formula & space group & system & theory & result \\
\hline
PtCo2Pd & P3m1 & on the lattice of FeCo2Pd & GGA-PBEsol & average nearest-neighbor distance 2.441 Å; mean distance between the platinum site and the 12 closest atoms 2.616 Å \\
Hg$_{3}$In$_{2}$Mg$_{3}$TlY$_{3}$ & #44 & [010]–[001] shear strain: +0.75% & r²SCAN & average nearest-neighbor distance 3.100 Å; minimum first-shell distance around Mg 3.067 Å; largest Mg–ligand distance in the first coordination shell 3.192 Å \\
Ni$_{2}$Si (dinickel silicide) & #62 & biaxially strained by -2.25% in the (100) plane, cell otherwise fixed & r²SCAN & average nearest-neighbor distance 2.256 Å; minimum first-shell distance around Si 2.240 Å; largest Si–ligand distance in the first coordination shell 2.706 Å \\
In4AlP3As2 & I-4m2 & on the lattice of In4AlP3Sb2 & r²SCAN & average nearest-neighbor distance 2.616 Å; mean distance between the arsenic site and the 4 closest atoms 2.636 Å \\
NiGe2P3 & Cm & on the lattice of NiSi2P3 & r²SCAN & average nearest-neighbor distance 2.183 Å; mean distance between the germanium site and the 4 closest atoms 2.314 Å \\
Al$_{3}$CuMo$_{2}$ & #123 & biaxially strained by +2% in the (001) plane, cell otherwise fixed & r²SCAN & average nearest-neighbor distance 2.642 Å; minimum first-shell distance around Mo 2.497 Å; largest Mo–ligand distance in the first coordination shell 2.872 Å \\
Sn6TeSe & Pmm2 & +1.6% biaxial strain in the (010) plane, other dimensions held & GGA-PBEsol & average nearest-neighbor distance 2.982 Å; minimum first-shell distance around Sn 2.872 Å; largest Sn–ligand distance in the first coordination shell 3.288 Å \\
Co$_{3}$Ir & #44 & biaxially strained by +1.6% in the (001) plane, cell otherwise fixed & GGA-PBEsol & average nearest-neighbor distance 2.533 Å; minimum first-shell distance around Co 2.531 Å; largest Co–ligand distance in the first coordination shell 2.614 Å \\
GeSc$_{4}$Se$_{3}$ & #13 & biaxially strained by -3% in the (001) plane, cell otherwise fixed & r²SCAN & average nearest-neighbor distance 2.644 Å; minimum first-shell distance around Sc 2.611 Å; largest Sc–ligand distance in the first coordination shell 2.761 Å \\
Ba$_{4}$Bi$_{4}$GeSn & #8 & biaxially strained by +2.4% in the (010) plane, cell otherwise fixed & r²SCAN & average nearest-neighbor distance 3.154 Å; minimum first-shell distance around Bi 2.840 Å; largest Bi–ligand distance in the first coordination shell 3.009 Å \\
InAl2BSb4 & P-4m2 & on the lattice of InGa2BSb4 & r²SCAN & average nearest-neighbor distance 2.573 Å; mean distance between the aluminum site and the 4 closest atoms 2.635 Å \\
Ni$_{3}$P$_{2}$ & #115 & ε = +3% along [100], all other strain components zero & r²SCAN & average nearest-neighbor distance 2.204 Å; minimum first-shell distance around P 2.200 Å; largest P–ligand distance in the first coordination shell 2.399 Å \\
AsBi$_{2}$In$_{5}$SnTe & #1 & fixed In$_{5}$SnSb$_{2}$AsTe cell & r²SCAN & average nearest-neighbor distance 2.739 Å; mean distance between the bismuth site and the 4 closest atoms 2.885 Å \\
NOV$_{6}$ & #148 & fixed Ti$_{6}$NO cell & r²SCAN & average nearest-neighbor distance 2.019 Å; mean distance between the vanadium site and the 2 closest atoms 2.044 Å \\
InMg$_{2}$Rh & #63 & [001]–[010] shear strain: +3.6% & r²SCAN & average nearest-neighbor distance 2.800 Å; minimum first-shell distance around Mg 2.782 Å; largest Mg–ligand distance in the first coordination shell 3.064 Å \\
PdFe2Te4 & C2/m & spins 90° spiral & GGA-PBEsol & average nearest-neighbor distance 2.576 Å \\
CoPt$_{7}$ & #139 & fixed Rh$_{7}$Co cell & GGA-PBEsol & average nearest-neighbor distance 2.651 Å; mean distance between the platinum site and the 12 closest atoms 2.652 Å \\
Pb$_4$SbAsBr$_2$ & I$\bar{4}$m2, tetragonal & +4.5% biaxial strain parallel to (001), zero out-of-plane strain & r²SCAN & average nearest-neighbor distance 3.027 Å; minimum first-shell distance around As 2.827 Å; largest As–ligand distance in the first coordination shell 3.320 Å \\
AlCaCu$_{2}$ & #166 & fixed BaCu$_{2}$Al cell & GGA-PBEsol & average nearest-neighbor distance 2.634 Å; mean distance between the calcium site and the 14 closest atoms 3.555 Å \\
CoFe$_{2}$Ni$_{3}$Pt$_{2}$ & #47 & ε = -2.25% along [100], all other strain components zero & GGA-PBEsol & average nearest-neighbor distance 2.521 Å; minimum first-shell distance around Pt 2.521 Å; largest Pt–ligand distance in the first coordination shell 2.583 Å \\
Ba2HfBiO6 & P-1 & -2.4% biaxial strain in the (010) plane, other dimensions held & r²SCAN & average nearest-neighbor distance 2.190 Å; minimum first-shell distance around O 2.043 Å; largest O–ligand distance in the first coordination shell 2.198 Å \\
Ga$_{3}$N$_{2}$Sn$_{2}$Ti & #156 & fixed Sc$_{3}$TiSn$_{2}$N$_{2}$ cell & r²SCAN & average nearest-neighbor distance 2.394 Å; mean distance between the gallium site and the 3 closest atoms 2.441 Å \\
Ag8In3 & C2/m & +2.4% shear strain between [100] and [010] & r²SCAN & average nearest-neighbor distance 2.900 Å; minimum first-shell distance around Ag 2.889 Å; largest Ag–ligand distance in the first coordination shell 3.046 Å \\
C$_{2}$F$_{2}$O$_{4}$Xe & #12 & biaxially strained by -4.5% in the (100) plane, cell otherwise fixed & rVV10 & average nearest-neighbor distance 1.465 Å; minimum first-shell distance around Xe 2.052 Å; largest Xe–ligand distance in the first coordination shell 2.052 Å \\
AsB$_{4}$Ga$_{2}$N$_{5}$ & #156 & fixed Ga$_{2}$B$_{4}$N$_{5}$P cell & r2SCAN+rVV10 & average nearest-neighbor distance 1.730 Å; mean distance between the arsenic site and the 3 closest atoms 2.083 Å \\
scheelite-type lutetium orthovanadate & - & ε = +2.4% along [100], all other strain components zero & r²SCAN & average nearest-neighbor distance 1.833 Å; minimum first-shell distance around O 1.732 Å; largest O–ligand distance in the first coordination shell 1.738 Å \\
ordered W$_{0.5}$Mo$_{0.5}$O$_{3}$ & - & 2D slab, -0.8% equibiaxial in-plane strain & HSE & average nearest-neighbor distance 1.760 Å; thickness t measured between outermost atomic centres 6.368 Å; minimum first-shell distance around W 1.681 Å; largest W–ligand distance in the first coordination shell 2.009 Å \\
Sr5BiPO2 & Cm & on the lattice of Ba5BiPO2 & r²SCAN & average nearest-neighbor distance 2.650 Å; avg. 1NN shell distance (Sr site) 2.636 Å \\
SrMgSb & I4/mmm & on the lattice of CaMgSb & GGA-PBEsol & average nearest-neighbor distance 3.066 Å; mean distance between the strontium site and the 9 closest atoms 3.341 Å \\
zinc-blende HgSe & F-43m & +4.5% shear strain between [001] and [110] & r²SCAN & average nearest-neighbor distance 2.681 Å; minimum first-shell distance around Se 2.681 Å; largest Se–ligand distance in the first coordination shell 2.684 Å \\
Al$_{2}$In$_{2}$PSb$_{3}$ & #99 & fixed In$_{2}$Ga$_{2}$PSb$_{3}$ cell & GGA-PBEsol & average nearest-neighbor distance 2.746 Å; avg. 1NN shell distance (Al site) 2.765 Å \\
Cs1 Er1 Se2 & R-3m & on the lattice of CsErS2 & GGA-PBEsol & average nearest-neighbor distance 2.923 Å; mean distance between the selenium site and the 3 closest atoms 2.776 Å \\